Simulation summary

r²SCAN predicts that CoNi2Ge (No. 123) has an E_form of -0.13 eV atom⁻¹.
r²SCAN gives HfPd2Zn (I4/mmm) an E_form of -0.70 eV atom⁻¹.
r2SCAN+rVV10 predicts that Li2GaAlTe4 (I-4) has an E_form of -0.77 eV atom⁻¹.
r²SCAN predicts that Ni16Mn6P7 (No. 225) has an E_form of -0.53 eV atom⁻¹.
r2SCAN+rVV10 gives Zr2Se3S3 (Pm) an E_form of -1.31 eV atom⁻¹.
r²SCAN gives Ni5SbP (No. 123) an E_form of -0.32 eV atom⁻¹.
r²SCAN gives PdEuSi (No. 198) an E_form of -0.85 eV atom⁻¹.
r²SCAN predicts that PrNdZn2Sb2O2 (P4mm) has an E_form of -1.84 eV atom⁻¹.
r²SCAN predicts that Ni7Sr3B2 (No. 166) has an E_form of -0.15 eV atom⁻¹.
r²SCAN predicts that LaYAc2O6 (P21/c) has an E_form of -3.65 eV atom⁻¹.
r²SCAN predicts that Al2InAu7 (No. 139) has an E_form of -0.25 eV atom⁻¹.
r²SCAN gives Ba2Ir4In13 (Cmc21) an E_form of -0.43 eV atom⁻¹.
r²SCAN predicts that PdRh2Zr (No. 123) has an E_form of -0.73 eV atom⁻¹.
r²SCAN predicts that IrCuCa2O6 (No. 12) has an E_form of -1.80 eV atom⁻¹.
r²SCAN gives Mg2PtGa6 (C2/m) an E_form of -0.25 eV atom⁻¹.
r2SCAN+rVV10 predicts that ZrTb2Rb2S6 (No. 12) has an E_form of -2.09 eV atom⁻¹.
r²SCAN predicts that Pd3AuIn (Cmcm) has an E_form of -0.33 eV atom⁻¹.
r2SCAN+rVV10 predicts that AgTl3K2Br6 (No. 12) has an E_form of -1.18 eV atom⁻¹.
r²SCAN gives Au11CuLa (No. 12) an E_form of -0.26 eV atom⁻¹.
r²SCAN predicts that CuAl (P212121) has an E_form of -0.14 eV atom⁻¹. Experiment gives CuAl (C2/m) a formation enthalpy of -9.8 kcal/mol, or -0.212 eV/atom (298 K).
r2SCAN+rVV10 predicts that AlAgLa2Se5 (No. 36) has an E_form of -1.60 eV atom⁻¹.
r²SCAN gives Co5Fe2 (No. 166) an E_form of -0.09 eV atom⁻¹.
r²SCAN gives Zn6AuPt2 (No. 12) an E_form of -0.37 eV atom⁻¹.
r2SCAN+U gives CoNi2NaF8 (No. 65) an E_form of -2.37 eV atom⁻¹.
r²SCAN predicts that Ga6Ag2Sr (No. 71) has an E_form of -0.17 eV atom⁻¹.
r2SCAN+rVV10 predicts that Bi2CdCs4 (No. 166) has an E_form of -0.51 eV atom⁻¹.
r²SCAN predicts that Pd9Mn2Nb (No. 123) has an E_form of -0.41 eV atom⁻¹.
r2SCAN+rVV10 gives CaLa3As4 (Pm-3m) an E_form of -1.61 eV atom⁻¹.
r2SCAN+rVV10 gives C5H5AgN2O2 (No. 14) an E_form of -0.26 eV atom⁻¹.
r2SCAN+rVV10 predicts that InBeNaF4 (No. 11) has an E_form of -2.90 eV atom⁻¹.
r²SCAN gives Ti8C4O3N (R-3m) an E_form of -1.85 eV atom⁻¹.
r2SCAN+U gives CuF2 (No. 62) an E_form of -1.82 eV atom⁻¹. Experimentally, CuF2 (P21/c) has a formation enthalpy of -539 kJ/mol, or -1.86 eV/atom (298 K).